First-principles data

compound, symmetry, system, method, remark, result
amorphous InGaZnO4 with 6.9 OH/nm², -, "band of the O-H stretch of hydrogen-bonded OH bonded to Ga and In (the higher in wavenumber of 2 such; one mode per cell) at the reacting site after the step O-H* + O-WF5* → (O)2WF4* + HF (earlier: WF6 binds at O-H and loses F as HF), supercell cross-section 1.2 nm²", r²SCAN+rVV10, "such values missed their lab check in r2SCAN+rVV10; one small patch, and a learned potential made the glass; the product may have lower forms; rough for a hydrogen-bonded group", anharmonic wavenumber estimated from a Morse potential 3365 cm⁻¹
gaseous Co(CO)2(NO)(NMe3), -, name: dicarbonyl(nitrosyl)(trimethylamine)cobalt, ωB97X-D3(BJ), -, q_Hirshfeld(Co) 0.02 e; q_Hirshfeld per CO ligand -0.02 e; summed Hirshfeld atomic charges of the NO ligand -0.22 e; Hirshfeld partial charge on NMe3 0.24 e
unsupported 8-cation-layer Hf0.5Zr0.5O2 (011) slab cleaved from the monoclinic P21/c phase, -, "layered Hf/Zr ordering, 3 adsorbed HF per face, 38 Å² surface cell", r²SCAN+rVV10, not checked against measurements, "longitudinal surface stress along the 5.11 Å edge of the surface cell (negative if compressive) -0.49 N/m; transverse surface stress (90° to the 5.11 Å cell axis, tensile > 0) 0.31 N/m; magnitude of the surface shear stress along the 5.11 Å cell edge 0.31 N/m"
scission of surface-bound Ru(C2H4)Cl3 into surface-bound RuCl3 and C2H4 on the Al/Ru termination of RuAl(110), -, -, optB88-vdW//rev-vdW-DF2, the same calculation in rev-vdW-DF2 missed its lab check; the top lies below the separated reactants or products, transition-state energy relative to the adsorbed reactant 0.17 eV
amorphous HfO2 with 6.7 OH/nm², -, "band of the O-H stretch of weakly hydrogen-bonded OH bonded to two Hf (the lower in wavenumber of 2 such; one mode per cell) at the reacting site before the step O-HfCl3* + H2O → O-HfCl2(OH)* + HCl (earlier: HfCl4 binds at O-H and loses Cl as HCl), supercell cross-section 1.2 nm²", rev-vdW-DF2, "one small patch, and a learned potential made the glass", mean length of the bonds involved in the stretch 0.979 Å
amorphous Na2Si2O5 with one added Rh atom, -, "charge state q = +1, arithmetic mean over cells", r²SCAN+rVV10 on r²SCAN geometries, not checked against measurements; a learned potential made the glass, "migration energy barrier to a distance of 10 Å, referenced to the lowest site 2.50 eV"
Pd2Si (palladium silicide), #189, "isolated [2-1-10] nanowire with a diameter of 0.87 nm, made, 27 atoms per unit cell, composition Pd18Si9, T = 300 K, transport along the wire axis", r2SCAN, not checked against measurements; partly reconstructed from the ideal cut; very sensitive to the Fermi level, G_ball (ΔEF = -0.2 eV) 1.76 G₀; G_ball (ΔEF = -0.1 eV) 1.67 G₀; G_ball (ΔEF = +0.1 eV) 5.22 G₀; G_ball (ΔEF = +0.2 eV) 3.55 G₀
the reaction Co(iPr-dad)2* → Co(iPr-dad)* + iPr-dad* on Co/Si-terminated CoSi(100) precovered with 0.6 iPr-dad per nm², -, "1.56 nm² cell, iPr-dad: 1,4-diisopropyl-1,4-diazabutadiene", harmonic transition-state theory on RPBE//rev-vdW-DF2, "close to its periodic image, so may depend on the cell's size; a lower path may have been missed; only an estimate, as no saddle converged; may be too fast, as any rise to the separated fragments isn't counted; the reactant is unbound in this method, so this means little", log10 of the rate constant of the forward reaction in s⁻¹ at 200 °C -19.6; log10 of the rate constant of the forward reaction in s⁻¹ at 300 °C -14.1; log10 of the rate constant of the forward reaction in s⁻¹ at 400 °C -10.2
amorphous Ga-Zn oxide (Ga:Zn = 1:5), -, "Zn atom (bonded to 4 O; 3.56 Å from the defect) at interstitial H (charge -1; as H on metal; nearest metals Zn at 1.6 Å, Zn at 1.7 Å, Zn at 2.7 Å, Zn at 2.9 Å and Zn at 3.0 Å)", HSE06 on r²SCAN geometries, "such values missed their lab check; a learned potential made the glass; usually not the lowest form at this charge; includes a lasting rearrangement of the glass; the sign means little, as η is near 1", ⁶⁷Zn quadrupole coupling constant (C_Q) -15.5 MHz
gaseous GeF3I, -, name: trifluoroiodogermane, G0W0@ωB97X-D3(BJ)//ωB97X-D3(BJ), -, "EB of occupied level 7 (numbered from the HOMO, degenerate levels grouped) 20.0 eV"
HfO2 on (0001)-oriented GaN, -, Hf atom (bonded to 7 O at 1.96 to 2.69 Å; 2.3 Å from the defect's centre; 2.0 Å into the amorphous HfO2 from the interface at the Ga face (0001) of GaN) at an O vacancy (charge +2; 2.5 Å into the amorphous HfO2 from the interface at the Ga face (0001) of GaN) in a stack, HSE06, one small model of the interface, net charge on Hf from ground-state IAO population analysis 1.59 e
"hydroxylated monoclinic ZrO2(-111), with 4.5 bridging OH per nm²", -, "band of the Hf-Cl stretch of Cl bonded to Hf (mixed with the Hf-O stretch of O bonded to Hf and three Zr; one mode per cell) at the reacting site after the step O-H* + O-HfCl3* → (O)2HfCl2* + HCl (earlier: HfCl4 binds at O-H and loses Cl as HCl), 1.3 nm² cell", r²SCAN+rVV10, "not checked against measurements; the product may have lower forms; less sure, as it couples to atoms that were held", out-of-plane IR intensity per cell 54 km/mol
wurtzite-structure AlN containing 8.33 at.% magnesium and 8.33 at.% hafnium relative to total cations, -, "(0001) thin film, in-plane biaxial strain +1%, one Al40Mg4Hf4N48 quasirandom supercell, homogeneous ferroelectric switching along the path through the planar h-BN-like configuration", HSE06 on r²SCAN+rVV10 geometries, not checked against measurements, "transition-state energy for polarization switching, relative to the initial polar state 255.4 meV per formula unit"
Ti_4 on single-layer MoTe2, -, no chemical reaction with the support, HSE06+D3(BJ)//r²SCAN+rVV10, the same calculation in r2SCAN+rVV10 missed its lab check; rests on an intact structure that is metastable against reacting with the surface; the program warned about an electronic state, ΔE(upright or heaped − flat-lying) 0.41 eV
gas-phase dissociative electron attachment e⁻ + NbF4(OtBu) → NbF3(OtBu) + F⁻, -, -, ωB97M-V//ωB97X-D3(BJ), not checked against measurements, 0 K thermochemical threshold energy 2.03 eV
silicon nitride wet-etch step in which H2O cleaves the Si-N bond of the model cluster SiF3-N(SiH3)2 in aqueous solution, -, "A-type (associative) path, +1 explicit H2O, neat water", PBE0-D3(BJ)/SMD//B3LYP-D4, this method missed its lab check; the change with temperature is unreliable; ωB97M-V's Si-N barriers are far below those from measured etch rates, log10 of the per-bond transition state theory rate in s⁻¹ at 80 °C in pure H2O 2.5; log10 of the per-bond transition state theory rate in s⁻¹ at 160 °C in pure H2O 2.8
α-alumina, #167, "interstitial Ta atom, charge +2, spin 1/2, about Ci symmetry, nucleus: O with 4 Al at 1.88 to 2.20 Å and 1 Ta at 2.11 Å, 2.11 Å from the atom with the most spin, mean of 2 alike", HSE06, this charge is never the stable one, ¹⁷O principal hyperfine coupling constant (smallest in magnitude) 4.90 MHz; intermediate-magnitude principal value of the ¹⁷O hyperfine tensor 8.38 MHz; ¹⁷O A-tensor eigenvalue of largest magnitude -10.1 MHz; A_iso^core(¹⁷O) 3.02 MHz
bare TiN(100), -, "ordered monolayer of the thiol C11H22S (R-SH → RS* + ½ H2, R = undec-10-enyl), 4.48 molecules per nm², 2 per cell", r²SCAN+rVV10 on rev-vdW-DF2 geometries, this kind of calculation missed its lab check; such changes were mostly too negative, coating-induced work function change 1.72 eV
amorphous In-Ga-Zn oxide (In:Ga:Zn = 3:2:1), -, "O atom (bonded to 3 In at 2.01 to 2.11 Å), defect-free, quenched sample 4", HSE06 on r²SCAN geometries, such values missed their lab check; a learned potential made the glass, NQCC C_Q for ¹⁷O 4.69 MHz
the gas-phase dissociative ionization e⁻ + Co(CO)2(NO)(PH3) → Co(CO)2(NO) + PH3⁺ + 2 e⁻, -, -, CCSD(T)//ωB97X-D3(BJ), not checked against measurements; some of this molecule's thresholds have a large triples correction, 0 K thermochemical threshold energy 11.36 eV
gaseous SiH2(NH2), -, name: amidodihydridosilicon, binary-encounter-Bethe (BEB) theory on G0W0 levels//ωB97X-D3(BJ), this method missed its lab check, maximum total EI cross section 7.28 Å²
"SiH2Cl2* dissociation to SiHCl2* and H* on C6H6-precovered (1.7 nm⁻²), Si-terminated C54-TiSi2(111)", -, cell cross-section 1.82 nm^2, harmonic transition-state theory on r²SCAN+rVV10//rev-vdW-DF2, the same calculation in rev-vdW-DF2 missed its lab check on clean surfaces' barriers, "log10 of the reverse rate coefficient in s⁻¹ per surface site at 300 °C, for unit coverages of the reacting species 8.1; log10(reaction probability per collision from the gas) at 300 °C, site blocking by the layer ignored 0.0"
gaseous Os(C9H12)(acac)2 (C9H12 has SMILES C1=CC2CC=CC(C1)C2), -, "from the crystal with space group P-1, 2 formula units per primitive cell, hypothetical packing copied from the Ru analogue", r²SCAN on an unrelaxed geometry taken from a crystal, -, energy difference E(S = 1) minus E(S = 0) 231 kJ/mol
Ir, Fm-3m, "randomly placed Ru atoms on Ir sites, 5.8 per 100 lattice sites", PBEsol, -, typical nearest-neighbour Ru–Ru separation 3.45 Å; typical separation of Ru from its nearest Ir neighbour 2.69 Å; typical nearest-neighbour Ir–Ir separation 2.70 Å